Relaxed structures from a DFT study of C on Si's site next to Te on Si's site in Si (Fd-3m)

They can include metastable forms and reference structures, such as a clean host or a free molecule. Learned potentials proposed many of the starting structures, and made any amorphous part.

A periodic cell (CSi214Te), relaxed in HSE06:
216
Lattice="16.3327 0 0 0 0 16.3327 0 -16.3327 0" pbc="T T T"
Si 11.668 -15.634 0.549
Si 14.273 -13.031 0.548
Si 6.133 -15.65 0.679
Si 3.397 -12.932 0.678
Si 8.859 -12.933 0.667
Si 0.674 -10.216 0.674
Si 6.129 -10.217 0.675
Si 11.571 -10.221 0.667
Si 3.412 -7.506 0.68
Si 8.856 -7.491 0.675
Si 14.289 -7.495 0.679
Si 0.695 -4.806 0.696
Si 6.144 -4.774 0.68
Si 11.57 -4.759 0.678
Si 3.444 -2.057 0.696
Si 8.854 -2.035 0.674
Si 0.831 -15.603 0.831
Si 14.241 -2.192 0.831
Si 4.764 -14.296 2.038
Si 10.273 -14.304 1.969
Si 15.634 -14.282 2.031
Si 2.038 -11.57 2.038
Si 7.493 -11.58 2.034
Si 12.943 -11.635 1.969
Si 4.772 -8.861 2.045
Si 10.218 -8.855 2.034
Si 15.651 -8.858 2.039
Si 7.5 -6.134 2.045
Si 12.934 -6.125 2.038
Si 10.208 -3.4 2.038
Si 7.496 -0.68 2.039
Si 12.92 -0.663 2.031
Si 2.058 -6.154 2.058
Si 15.701 -3.471 2.11
Si 4.793 -3.419 2.058
Si 2.11 -0.731 2.11
Si 3.437 -15.653 3.437
Si 14.298 -15.66 3.4
Si 8.884 -15.645 3.363
Si 0.678 -12.932 3.397
Si 6.127 -12.933 3.397
Si 11.576 -12.938 3.376
Si 3.404 -10.218 3.405
Si 8.848 -10.21 3.393
Si 14.284 -10.246 3.363
Si 0.68 -7.506 3.413
Si 6.13 -7.491 3.403
Si 11.572 -7.488 3.397
Si 3.412 -4.773 3.412
Si 8.856 -4.766 3.405
Si 14.292 -4.798 3.437
Si 0.695 -2.057 3.445
Si 6.144 -2.042 3.413
Si 11.57 -2.04 3.397
Si 7.5 -14.297 4.743
Si 10.212 -11.574 4.744
Si 12.935 -8.862 4.743
Si 2.038 -14.296 4.764
Si 12.93 -14.292 4.753
Si 4.765 -11.578 4.765
Si 15.647 -11.573 4.757
Si 2.044 -8.861 4.773
Si 7.49 -8.851 4.763
Si 4.771 -6.133 4.772
Si 10.217 -6.126 4.765
Si 15.66 -6.149 4.787
Si 2.058 -3.419 4.793
Si 7.5 -3.406 4.773
Si 12.934 -3.399 4.764
Si 4.787 -0.689 4.788
Si 10.211 -0.676 4.757
Si 15.653 -0.682 4.775
Si 0.679 -15.65 6.133
Si 6.134 -15.646 6.134
Si 11.57 -15.65 6.121
Si 3.396 -12.933 6.127
Si 8.844 -12.927 6.109
Si 14.288 -12.932 6.121
Si 0.674 -10.217 6.129
Si 6.122 -10.209 6.123
Si 11.565 -10.205 6.109
Si 3.403 -7.491 6.13
Si 8.848 -7.484 6.123
Si 14.285 -7.495 6.134
Si 0.68 -4.774 6.145
Si 6.13 -4.764 6.13
Si 11.572 -4.758 6.127
Si 3.412 -2.042 6.145
Si 8.856 -2.036 6.129
Si 14.289 -2.041 6.133
Si 4.742 -14.297 7.501
Si 10.2 -14.285 7.472
Si 15.644 -14.29 7.49
Si 2.034 -11.58 7.494
Si 7.48 -11.571 7.481
Si 12.923 -11.561 7.472
Si 4.762 -8.851 7.49
Si 10.209 -8.842 7.481
Si 15.648 -8.85 7.489
Si 2.044 -6.134 7.5
Si 7.49 -6.124 7.49
Si 12.935 -6.104 7.5
Si 4.772 -3.406 7.5
Si 10.218 -3.396 7.494
Si 15.651 -3.4 7.496
Si 2.038 -0.68 7.496
Si 7.488 -0.677 7.489
Si 12.929 -0.673 7.49
Si 8.84 -15.641 8.84
Si 6.108 -12.927 8.844
Si 11.554 -12.916 8.825
Si 3.393 -10.21 8.848
Si 8.839 -10.201 8.84
Si 14.28 -10.201 8.84
Si 6.122 -7.484 8.848
Si 11.565 -7.47 8.844
Si 8.848 -4.755 8.848
Si 3.362 -15.645 8.885
Si 14.28 -15.642 8.855
Si 0.667 -12.933 8.86
Si 0.674 -7.491 8.856
Si 3.404 -4.766 8.856
Si 14.284 -4.724 8.885
Si 0.674 -2.035 8.855
Si 6.129 -2.036 8.856
Si 11.571 -2.028 8.86
Si 7.471 -14.285 10.2
Si 12.904 -14.266 10.191
Si 4.744 -11.574 10.213
Si 10.198 -11.559 10.198
Si 15.635 -11.559 10.198
Si 2.034 -8.855 10.219
Si 7.48 -8.842 10.209
Si 12.923 -8.833 10.2
Si 4.765 -6.126 10.217
Si 10.212 -6.105 10.213
Si 15.647 -6.119 10.212
Si 2.038 -3.4 10.209
Si 7.493 -3.396 10.219
Si 4.757 -0.676 10.211
Si 10.197 -0.665 10.198
Si 15.646 -0.676 10.216
Si 1.969 -14.304 10.274
Si 12.942 -3.33 10.274
Si 11.548 -15.626 11.548
Si 14.265 -12.91 11.548
Si 6.12 -15.65 11.571
Si 3.375 -12.938 11.577
Si 8.825 -12.916 11.555
Si 0.667 -10.221 11.572
Si 6.108 -10.205 11.566
Si 11.554 -10.187 11.555
Si 3.396 -7.488 11.572
Si 8.844 -7.47 11.566
Si 14.288 -7.482 11.571
Si 0.678 -4.759 11.57
Si 6.127 -4.758 11.572
Si 11.576 -4.737 11.577
Si 3.397 -2.04 11.57
Si 8.859 -2.028 11.572
Si 0.548 -15.634 11.669
Si 14.273 -1.91 11.669
Si 4.753 -14.292 12.93
Si 10.19 -14.266 12.905
Si 1.969 -11.635 12.943
Si 7.471 -11.561 12.924
Si 12.904 -11.552 12.905
Si 4.742 -8.862 12.935
Si 15.644 -8.852 12.929
Si 10.2 -8.833 12.924
Si 2.038 -6.126 12.935
Si 7.5 -6.104 12.935
Si 12.93 -6.115 12.931
Si 4.764 -3.399 12.935
Si 15.634 -3.392 12.921
Si 10.273 -3.331 12.943
Si 2.03 -0.663 12.921
Si 7.49 -0.673 12.929
Si 15.306 -14.392 13.031
Si 13.03 -0.335 13.031
C 13.862 -15.224 13.863
Si 0.831 -2.193 14.241
Si 3.4 -15.66 14.298
Si 8.855 -15.642 14.281
Si 0.548 -13.031 14.273
Si 6.12 -12.932 14.288
Si 11.548 -12.909 14.265
Si 3.362 -10.246 14.284
Si 8.84 -10.201 14.28
Si 14.28 -10.217 14.281
Si 0.679 -7.495 14.289
Si 6.134 -7.496 14.285
Si 11.57 -7.482 14.288
Si 3.437 -4.799 14.292
Si 14.298 -4.761 14.298
Si 8.884 -4.724 14.284
Si 6.133 -2.041 14.289
Si 11.668 -1.91 14.273
Si 13.03 -14.392 15.307
Si 2.03 -14.282 15.635
Si 7.49 -14.29 15.645
Si 4.757 -11.573 15.647
Si 10.197 -11.559 15.636
Si 15.646 -11.578 15.647
Si 12.929 -8.852 15.645
Si 7.488 -8.85 15.648
Si 10.211 -6.119 15.647
Si 12.92 -3.392 15.634
Si 10.216 -0.676 15.647
Te 15.637 -0.666 15.637
Si 2.038 -8.858 15.651
Si 4.787 -6.149 15.66
Si 15.653 -6.136 15.653
Si 2.11 -3.471 15.702
Si 7.496 -3.4 15.651
Si 4.775 -0.682 15.653

A periodic cell (CSi214Te, charge +1, net moment 1 μB), relaxed in HSE06:
216
Lattice="16.3327 0 0 0 0 16.3327 0 -16.3327 0" pbc="T T T"
Si 6.106 -15.657 0.667
Si 0.675 -15.65 0.679
Si 11.561 -15.647 0.693
Si 3.398 -12.939 0.672
Si 8.842 -12.931 0.685
Si 14.287 -12.922 0.693
Si 0.678 -10.216 0.672
Si 6.125 -10.212 0.676
Si 11.57 -10.203 0.685
Si 3.407 -7.495 0.668
Si 8.851 -7.486 0.676
Si 14.296 -7.466 0.667
Si 0.68 -4.763 0.673
Si 6.134 -4.767 0.668
Si 11.578 -4.759 0.672
Si 3.402 -2.041 0.673
Si 8.855 -2.039 0.672
Si 14.289 -2.036 0.679
Si 4.759 -14.293 2.039
Si 15.65 -14.291 2.045
Si 2.038 -11.577 2.035
Si 7.484 -11.57 2.043
Si 4.765 -8.852 2.036
Si 15.647 -8.859 2.03
Si 10.209 -8.845 2.043
Si 2.043 -6.135 2.024
Si 7.491 -6.126 2.036
Si 12.933 -6.12 2.039
Si 4.774 -3.403 2.024
Si 10.216 -3.399 2.035
Si 15.651 -3.403 2.034
Si 2.042 -0.679 2.034
Si 7.498 -0.676 2.03
Si 12.93 -0.678 2.045
Si 10.204 -14.288 2.055
Si 12.928 -11.565 2.055
Si 3.399 -15.656 3.401
Si 8.86 -15.657 3.422
Si 14.291 -15.651 3.408
Si 0.677 -12.931 3.405
Si 6.127 -12.938 3.4
Si 11.573 -12.934 3.418
Si 3.407 -10.22 3.393
Si 8.851 -10.212 3.403
Si 14.296 -10.221 3.422
Si 0.688 -7.508 3.38
Si 6.133 -7.494 3.394
Si 11.577 -7.488 3.4
Si 3.419 -4.78 3.376
Si 8.859 -4.767 3.393
Si 14.295 -4.76 3.401
Si 0.682 -2.043 3.39
Si 6.147 -2.049 3.38
Si 11.57 -2.038 3.405
Si 15.651 -6.156 4.732
Si 2.055 -3.416 4.723
Si 4.795 -0.679 4.732
Si 2.042 -14.287 4.764
Si 7.488 -14.293 4.768
Si 12.938 -14.299 4.784
Si 4.767 -11.576 4.76
Si 10.21 -11.571 4.77
Si 15.649 -11.603 4.798
Si 2.043 -8.864 4.753
Si 7.491 -8.852 4.762
Si 12.933 -8.849 4.768
Si 4.773 -6.134 4.754
Si 10.215 -6.128 4.76
Si 7.504 -3.403 4.753
Si 12.926 -3.402 4.765
Si 10.242 -0.677 4.798
Si 15.658 -0.686 4.759
Si 6.126 -15.656 6.128
Si 0.661 -15.64 6.126
Si 3.402 -12.928 6.126
Si 8.855 -12.939 6.129
Si 0.68 -10.215 6.125
Si 6.134 -10.22 6.121
Si 11.578 -10.216 6.129
Si 3.419 -7.512 6.108
Si 8.859 -7.495 6.121
Si 14.295 -7.487 6.128
Si 0.73 -4.826 6.062
Si 6.152 -4.78 6.108
Si 11.568 -4.762 6.126
Si 3.466 -2.09 6.062
Si 8.855 -2.041 6.125
Si 14.279 -2.022 6.126
Si 11.628 -15.662 6.186
Si 14.301 -12.989 6.186
Si 15.588 -3.548 7.341
Si 2.187 -0.617 7.341
Si 4.763 -14.287 7.486
Si 10.219 -14.296 7.496
Si 2.041 -11.57 7.487
Si 7.492 -11.577 7.489
Si 12.935 -11.58 7.496
Si 4.774 -8.864 7.485
Si 10.216 -8.853 7.489
Si 15.651 -8.854 7.486
Si 2.055 -6.165 7.472
Si 7.504 -6.135 7.485
Si 12.926 -6.124 7.486
Si 4.804 -3.416 7.472
Si 10.209 -3.401 7.487
Si 7.493 -0.679 7.485
Si 15.647 -14.37 7.603
Si 13.009 -0.675 7.603
Si 3.402 -10.215 8.847
Si 8.855 -10.216 8.849
Si 0.682 -7.498 8.845
Si 6.147 -7.508 8.839
Si 3.466 -4.826 8.798
Si 8.854 -4.763 8.847
Si 6.137 -2.043 8.845
Si 3.402 -15.64 8.866
Si 8.848 -15.65 8.852
Si 0.677 -12.924 8.85
Si 6.122 -12.931 8.851
Si 11.571 -12.932 8.855
Si 14.289 -10.209 8.852
Si 11.57 -7.483 8.851
Si 14.279 -4.763 8.867
Te 0.656 -2.017 8.872
Si 11.563 -2.038 8.85
Si 14.385 -15.746 9.134
Si 1.924 -14.37 10.213
Si 7.482 -14.291 10.21
Si 12.914 -14.275 10.25
Si 4.729 -11.603 10.211
Si 10.211 -11.571 10.218
Si 15.643 -11.569 10.217
Si 2.042 -8.854 10.21
Si 7.498 -8.859 10.213
Si 12.93 -8.843 10.21
Si 4.795 -6.156 10.209
Si 10.242 -6.09 10.211
Si 15.658 -6.129 10.202
Si 7.493 -3.403 10.209
Si 13.009 -3.285 10.213
Si 4.768 -0.686 10.202
Si 10.208 -0.671 10.217
Si 2.187 -3.548 10.272
C 15.273 -0.301 10.587
Si 0.393 -15.746 11.474
Si 14.385 -1.754 11.475
Si 6.119 -15.651 11.569
Si 11.541 -15.628 11.593
Si 3.342 -12.989 11.559
Si 8.834 -12.922 11.573
Si 14.267 -12.902 11.593
Si 0.675 -10.209 11.571
Si 6.106 -10.221 11.564
Si 11.561 -10.195 11.573
Si 3.399 -7.487 11.565
Si 8.86 -7.466 11.564
Si 14.291 -7.48 11.569
Si 0.661 -4.763 11.581
Si 6.126 -4.76 11.565
Si 11.628 -4.702 11.559
Si 3.402 -2.022 11.581
Si 8.848 -2.036 11.571
Si 4.743 -14.299 12.922
Si 10.183 -14.273 12.948
Si 15.61 -14.275 12.946
Si 2.032 -11.58 12.925
Si 7.472 -11.565 12.933
Si 12.913 -11.544 12.948
Si 4.759 -8.849 12.927
Si 10.204 -8.833 12.933
Si 15.65 -8.843 12.93
Si 2.042 -6.124 12.934
Si 7.488 -6.12 12.927
Si 12.938 -6.104 12.922
Si 4.763 -3.402 12.934
Si 10.219 -3.393 12.925
Si 15.647 -3.285 12.851
Si 1.924 -0.675 12.851
Si 7.482 -0.678 12.93
Si 12.914 -0.638 12.946
Si 3.342 -15.662 14.232
Si 14.301 -4.702 14.232
Si 8.834 -15.647 14.299
Si 14.267 -15.628 14.319
Si 0.672 -12.932 14.289
Si 6.11 -12.934 14.287
Si 11.559 -12.919 14.301
Si 3.398 -10.216 14.282
Si 8.842 -10.203 14.29
Si 14.287 -10.195 14.299
Si 0.677 -7.483 14.29
Si 6.127 -7.488 14.283
Si 11.573 -7.471 14.287
Si 3.402 -4.762 14.293
Si 8.855 -4.759 14.282
Si 0.677 -2.038 14.297
Si 6.122 -2.038 14.29
Si 11.571 -2.033 14.289
Si 2.032 -14.296 15.641
Si 15.642 -11.572 15.649
Si 2.038 -8.853 15.644
Si 4.767 -6.128 15.645
Si 15.649 -6.09 15.618
Si 7.492 -3.399 15.644
Si 12.935 -3.393 15.641
Si 4.729 -0.677 15.618
Si 10.211 -0.671 15.649
Si 7.472 -14.288 15.656
Si 12.912 -14.273 15.677
Si 4.758 -11.571 15.65
Si 10.2 -11.561 15.66
Si 7.484 -8.845 15.651
Si 12.928 -8.833 15.656
Si 10.21 -6.119 15.65
Si 2.041 -3.401 15.651
Si 15.643 -0.671 15.652

A periodic cell (CSi214Te, charge +1, net moment 1 μB), relaxed in HSE06:
216
Lattice="16.3327 0 0 0 0 16.3327 0 -16.3327 0" pbc="T T T"
Si 11.647 -15.646 0.562
Si 14.285 -13.008 0.562
Si 6.131 -15.649 0.679
Si 3.401 -12.925 0.679
Si 8.857 -12.934 0.669
Si 0.678 -10.208 0.678
Si 6.13 -10.215 0.676
Si 11.573 -10.218 0.669
Si 3.412 -7.502 0.68
Si 8.854 -7.491 0.676
Si 14.288 -7.492 0.679
Si 0.693 -4.803 0.692
Si 6.141 -4.773 0.68
Si 11.564 -4.762 0.679
Si 3.442 -2.054 0.692
Si 8.847 -2.039 0.678
Si 0.825 -15.588 0.824
Si 14.227 -2.185 0.824
Si 4.764 -14.294 2.037
Si 10.266 -14.3 1.979
Si 15.631 -14.278 2.039
Si 2.039 -11.566 2.039
Si 7.493 -11.577 2.035
Si 12.938 -11.627 1.979
Si 4.772 -8.858 2.044
Si 10.216 -8.854 2.035
Si 15.65 -8.853 2.039
Si 7.497 -6.133 2.044
Si 12.933 -6.125 2.037
Si 10.205 -3.4 2.039
Si 7.492 -0.679 2.039
Si 12.917 -0.66 2.039
Si 2.057 -6.15 2.057
Si 15.7 -3.464 2.103
Si 4.789 -3.418 2.057
Si 2.103 -0.728 2.103
Si 14.296 -15.657 3.406
Si 3.433 -15.65 3.433
Si 8.88 -15.648 3.367
Si 0.679 -12.925 3.4
Si 6.126 -12.931 3.396
Si 11.576 -12.937 3.381
Si 3.405 -10.214 3.405
Si 8.848 -10.209 3.395
Si 14.287 -10.241 3.367
Si 0.68 -7.503 3.412
Si 6.129 -7.49 3.403
Si 11.57 -7.487 3.396
Si 3.411 -4.772 3.411
Si 8.853 -4.766 3.405
Si 14.289 -4.794 3.433
Si 0.693 -2.054 3.442
Si 6.141 -2.041 3.412
Si 11.564 -2.04 3.4
Si 7.498 -14.295 4.743
Si 10.211 -11.572 4.747
Si 12.934 -8.859 4.743
Si 2.037 -14.294 4.763
Si 12.928 -14.289 4.757
Si 4.765 -11.576 4.764
Si 15.647 -11.569 4.759
Si 2.044 -8.858 4.771
Si 7.489 -8.85 4.762
Si 4.771 -6.132 4.77
Si 10.215 -6.126 4.764
Si 15.659 -6.146 4.785
Si 2.057 -3.418 4.789
Si 7.497 -3.405 4.771
Si 12.933 -3.398 4.763
Si 4.785 -0.687 4.785
Si 10.208 -0.676 4.759
Si 15.653 -0.681 4.775
Si 0.68 -15.649 6.131
Si 6.136 -15.646 6.135
Si 11.568 -15.649 6.12
Si 3.397 -12.931 6.126
Si 8.842 -12.926 6.109
Si 14.288 -12.929 6.12
Si 0.676 -10.215 6.129
Si 6.122 -10.208 6.122
Si 11.565 -10.203 6.109
Si 3.403 -7.49 6.128
Si 8.847 -7.483 6.122
Si 14.285 -7.497 6.135
Si 0.68 -4.773 6.141
Si 6.129 -4.764 6.128
Si 11.57 -4.758 6.126
Si 3.412 -2.041 6.141
Si 8.854 -2.037 6.129
Si 14.288 -2.041 6.131
Si 4.743 -14.295 7.498
Si 10.199 -14.285 7.471
Si 15.646 -14.288 7.486
Si 2.036 -11.577 7.493
Si 7.48 -11.569 7.48
Si 12.924 -11.56 7.471
Si 15.649 -8.854 7.493
Si 4.763 -8.85 7.488
Si 10.208 -8.841 7.48
Si 2.044 -6.133 7.497
Si 7.489 -6.124 7.488
Si 12.934 -6.104 7.498
Si 4.772 -3.405 7.497
Si 10.216 -3.397 7.493
Si 15.65 -3.401 7.492
Si 2.04 -0.679 7.492
Si 7.493 -0.677 7.493
Si 12.927 -0.674 7.486
Si 8.848 -15.641 8.848
Si 14.281 -15.642 8.846
Si 6.11 -12.926 8.842
Si 11.55 -12.911 8.82
Si 3.396 -10.209 8.847
Si 8.838 -10.199 8.838
Si 14.28 -10.209 8.848
Si 6.122 -7.483 8.846
Si 11.565 -7.471 8.842
Si 8.848 -4.757 8.847
Si 0.678 -2.039 8.847
Si 3.367 -15.648 8.879
Si 0.67 -12.934 8.857
Si 0.676 -7.491 8.853
Si 3.405 -4.766 8.853
Si 14.287 -4.728 8.879
Si 6.13 -2.037 8.853
Si 11.573 -2.031 8.857
Si 7.472 -14.285 10.198
Si 12.904 -14.266 10.178
Si 4.748 -11.572 10.211
Si 10.196 -11.557 10.196
Si 15.643 -11.57 10.208
Si 2.036 -8.854 10.215
Si 7.48 -8.841 10.208
Si 12.924 -8.833 10.198
Si 4.765 -6.126 10.214
Si 10.211 -6.109 10.211
Si 15.647 -6.121 10.207
Si 2.039 -3.4 10.205
Si 7.493 -3.397 10.215
Si 4.76 -0.676 10.207
Si 10.209 -0.671 10.208
Si 15.647 -0.676 10.2
Si 1.979 -14.3 10.266
Si 12.939 -3.34 10.266
Si 8.821 -12.911 11.55
Si 11.55 -10.182 11.55
Si 0.562 -15.646 11.647
Si 6.12 -15.649 11.568
Si 11.552 -15.609 11.552
Si 3.381 -12.937 11.575
Si 14.248 -12.913 11.552
Si 0.67 -10.218 11.573
Si 6.11 -10.203 11.565
Si 3.397 -7.487 11.57
Si 8.842 -7.471 11.565
Si 14.288 -7.481 11.568
Si 0.679 -4.762 11.564
Si 6.126 -4.758 11.57
Si 11.576 -4.742 11.575
Si 3.401 -2.04 11.564
Si 8.857 -2.031 11.573
Si 14.285 -1.923 11.647
Si 4.757 -14.29 12.928
Si 10.179 -14.266 12.904
Si 1.979 -11.627 12.938
Si 7.472 -11.56 12.924
Si 12.904 -11.54 12.904
Si 4.743 -8.859 12.933
Si 10.199 -8.833 12.924
Si 15.646 -8.847 12.926
Si 2.037 -6.125 12.932
Si 7.498 -6.104 12.933
Si 12.928 -6.118 12.928
Si 4.764 -3.398 12.932
Si 15.631 -3.4 12.916
Si 10.266 -3.341 12.938
Si 2.04 -0.66 12.916
Si 7.486 -0.674 12.926
Si 15.364 -14.384 13.023
Si 13.023 -0.392 13.023
C 13.911 -15.272 13.911
Si 11.552 -12.913 14.248
Si 0.825 -2.186 14.226
Si 3.406 -15.657 14.296
Si 8.846 -15.642 14.281
Si 0.562 -13.008 14.285
Si 6.12 -12.929 14.288
Si 3.367 -10.241 14.286
Si 8.848 -10.21 14.28
Si 14.281 -10.207 14.281
Si 0.68 -7.492 14.288
Si 6.136 -7.497 14.285
Si 11.568 -7.481 14.288
Si 3.434 -4.794 14.288
Si 14.296 -4.767 14.296
Si 8.88 -4.728 14.286
Si 6.131 -2.041 14.288
Si 11.647 -1.923 14.284
Si 13.023 -14.384 15.364
Si 2.039 -14.278 15.631
Si 7.486 -14.288 15.646
Si 4.76 -11.569 15.647
Si 10.209 -11.57 15.642
Si 15.647 -11.562 15.647
Si 7.493 -8.854 15.649
Si 12.927 -8.847 15.646
Si 10.208 -6.121 15.647
Si 12.917 -3.4 15.631
Si 10.201 -0.676 15.647
Te 15.627 -0.655 15.626
Si 2.04 -8.853 15.65
Si 4.786 -6.146 15.658
Si 15.653 -6.136 15.652
Si 2.104 -3.465 15.7
Si 7.492 -3.401 15.65
Si 4.775 -0.681 15.652
